First-principles data

1. trigonal Pt$_2$In$_3$ in P$\bar{3}$m1, #164, Ag at the Pt position (Ag$_\text{Pt}$), dopant: Ag, 16.7%: WC density of electronic states g(E) within roughly 0.4 eV on either side of the Fermi level 0.274 states/eV per atom
2. hexagonal IrZnIn$_2$ in P6$_3$/mmc, #194: r2SCAN+SOC density of electronic states g(E) within roughly 0.4 eV on either side of the Fermi level 0.218 states/eV per atom
3. monoclinic Au$_5$Ag$_5$Al$_2$ in C2/m, #12: PBEsol density of electronic states g(E) within roughly 0.4 eV on either side of the Fermi level 0.284 states/eV per atom
4. V6PtGa in Pm-3: r2SCAN density of electronic states g(E) within roughly 0.4 eV on either side of the Fermi level 1.122 states/eV per atom